First-principles data

Sc2MoAl3 (R-3m, rhombohedral), neutral Sc antisite on the Al site, 24-atom simulation cell / MS-B86bl / D(E) averaged from about 0.4 eV below to about 0.4 eV above EF: 0.780 states/eV per atom
Ir5Co3 (Cmmm, orthorhombic), neutral Co-site vacancy (next to 2 Co and 10 Ir), 32-atom simulation cell / GGA-PBEsol (remark: doubtful) / D(E) averaged from about 0.4 eV below to about 0.4 eV above EF: 1.347 states/eV per atom / electron spin polarization in an energy window around EF: -0.78 % / total magnetization of the cell: 8.072 μB / highest spin moment of any atom: 1.149 μB
Ba3Nb2SnO9 (P-3m1, trigonal) / r²SCAN / D(E) averaged from about 0.4 eV below to about 0.4 eV above EF: 0.291 states/eV per atom / mixing energy relative to BaSnO3 and BaNbO3 in the Pm-3m structure: 42.30 meV/atom
CaInGe (P6_3/mmc, hexagonal), neutral In-site vacancy, 36-atom simulation cell / HSE06 / D(E) averaged from about 0.4 eV below to about 0.4 eV above EF: 0.166 states/eV per atom
PtNi12Sb3 (P4/mmm, tetragonal), Zn replacing Ni (site 5 of 5), 8.33% Zn-doped / vdW-DF3-opt2 / D(E) averaged from about 0.4 eV below to about 0.4 eV above EF: 1.075 states/eV per atom
Y2IrNi3Ga4 (C222, orthorhombic), Co replacing Ni (4-fold site), 1/9 substitution / GGA-PBEsol / D(E) averaged from about 0.4 eV below to about 0.4 eV above EF: 0.619 states/eV per atom
SrAu4CuGa2 (R-3m), Cd substituting for Cu, 1 in 4 / GGA-PBEsol / D(E) averaged from about 0.4 eV below to about 0.4 eV above EF: 0.345 states/eV per atom
Sr2In2Al (C2/m, monoclinic), neutral H interstitial, 30-atom simulation cell / SOGGA11 / D(E) averaged from about 0.4 eV below to about 0.4 eV above EF: 0.483 states/eV per atom
V5Se4 (I4/m, tetragonal), Pb replacing vanadium (7-fold site), 1/15 substitution / GGA-PBEsol / D(E) averaged from about 0.4 eV below to about 0.4 eV above EF: 0.732 states/eV per atom
Zr2N (P-3m1, trigonal) / HSE06 / D(E) averaged from about 0.4 eV below to about 0.4 eV above EF: 0.606 states/eV per atom
2H-TaSe2 (P63/mmc) / r²SCAN / D(E) averaged from about 0.4 eV below to about 0.4 eV above EF: 0.623 states/eV per atom
CaYSc2Se4 (P2/m) / HSE06 / D(E) averaged from about 0.4 eV below to about 0.4 eV above EF: 0.407 states/eV per atom
SrMg2PtGe (I4mm, tetragonal), In replacing Mg, 1/10 substitution / r2SCAN+rVV10 / D(E) averaged from about 0.4 eV below to about 0.4 eV above EF: 0.390 states/eV per atom
Y7Au2Te2 (Imm2), neutral Y vacancy (next to 3 Te), 33-atom cell / TM / D(E) averaged from about 0.4 eV below to about 0.4 eV above EF: 1.001 states/eV per atom
Ni3AgAl4 (P4/mmm, tetragonal), neutral Ni antisite on the Ag site, 32-atom simulation cell / LDA / D(E) averaged from about 0.4 eV below to about 0.4 eV above EF: 0.382 states/eV per atom
TiNbCo4 (C2/m, monoclinic), neutral N interstitial, 36-atom simulation cell / HSE12s / D(E) averaged from about 0.4 eV below to about 0.4 eV above EF: 0.638 states/eV per atom